First-principles data

Q: What does HSE06+D3(BJ) give for hafnium telluride (HfTe) (space group P4/nmm, no. 129) ((001) plane strained biaxially by +1.2%) (remark: doubtful: it relaxed to a cell whose proportions differ from the given one's by over 8%)?
A: The calculated bandgap energy is 0.00 eV.

Task: estimate the HSE06 result for strontium iron selenide (SrFe₂Se₄) (space group I4/m, no. 87).
Answer: calculated bandgap energy 0.00 eV

Q: What does PBEsol give for La3Rh4Ge4 (space group Immm) (+3% biaxial strain in the (001) plane)?
A: The calculated bandgap energy is 0.00 eV.

Q: What does HSEsol give for silver tin thallium sulfide (AgSnTlS₃) (space group Cmcm, no. 63)?
A: The calculated bandgap energy is 0.91 eV.

Q: What does rev-vdW-DF2 give for TaMo3S2Se4Te2 (space group P3m1)?
A: The calculated bandgap energy is 0.00 eV.

Q: What does HSE06@PBE give for Au₅FCl₄ (space group I4/mmm, no. 139)?
A: The calculated bandgap energy is 1.87 eV.

Q: What does HSE06+D3 give for C₂Br₄ (space group P2₁/c, no. 14) (at 2 GPa)?
A: The calculated bandgap energy is 4.42 eV.

Task: estimate the GW (G0W0 from r2SCAN) result for HZnOF (space group Pmn21).
Answer: calculated bandgap energy 5.70 eV
Measurements on HZnOF (Pna21) find an optical gap of 3.6 eV (298 K, direct transition assumed in Tauc analysis, UV-Vis Tauc plot).

Task: estimate the GAM result for Pd4AgGa (space group Cmmm).
Answer: calculated bandgap energy 0.00 eV

Task: estimate the HSE06 result for IrBi₂ intermetallic (space group C2/m, no. 12).
Answer: calculated bandgap energy 0.00 eV
Experimentally, IrBi2 (phase not stated) has a band gap of 0 eV (a metal, no gap).

Task: estimate the TASK result for lithium titanium lead oxide (LiTiPb₂O₆) (space group R3, no. 146) (+3% strain applied along the [1-100] axis).
Answer: calculated bandgap energy 0.00 eV

Q: What does HSE06 give for Mg3NbAu4 (space group P4/mmm) (+1% biaxial strain in the (001) plane)?
A: The calculated bandgap energy is 0.00 eV.